With DFT-LDA, we obtain for indium gallium nitride (In2Ga3N5) (C2, No. 5) ([010] axis strained uniaxially by -2%) a conduction-band effective mass of 0.08 m_0.
With GLLB-SC, we obtain for HfSiO4 (Cmmm, No. 65) a conduction-band effective mass of 0.60 m_0.
With DFT (PBE), we obtain for Ba2SrZr2SnO9 (P3m1) (+2% biaxial strain in the (0001) plane, other dimensions held) a conduction-band effective mass of 0.85 m_0.
With DFT (PBE), we obtain for lead niobium oxide (PbNb2O6) (R3, No. 146) ((0001) biaxial strain, ε = +1%) (remark: doubtful) a conduction-band effective mass of 4.05 m_0.
Calculations on indium gallium aluminum oxide (InGaAl2O6) (R3, No. 146) (at 7.5 GPa) with WC yield a conduction-band effective mass of 0.31 m_0.
With DFT-LDA, we obtain for Al4TeSe2S (P3m1, No. 156) a conduction-band effective mass of 0.45 m_0.
With DFT (PBEsol), we obtain for scandium magnesium hafnium oxide (Sc2MgHfO6) (R-3, No. 148) (at 3 GPa) (remark: doubtful) a conduction-band effective mass of 1.38 m_0.
Calculations on a nanosheet of Ga4TeSeS2 with DFT (PBEsol) yield a conduction-band effective mass of 0.19 m_0.
With DFT (PBE), we obtain for Ge3Si3N8 (Imm2, No. 44) a conduction-band effective mass of 0.38 m_0.
Calculations on magnesium zinc oxide (MgZn5O6) (R3, No. 146) ((0001) biaxial strain, ε = +2%) with DFT (PBEsol) yield a conduction-band effective mass of 0.18 m_0.
With DFT-LDA, we obtain for lithium bismuth niobium oxide (Li2BiNbO6) (R3, No. 146) ([0001] axis strained uniaxially by +0.5%) a conduction-band effective mass of 0.76 m_0.
With PBEsol+U, we obtain for Ba2SnZrO6 (P4/mmm) a conduction-band effective mass of 0.31 m_0.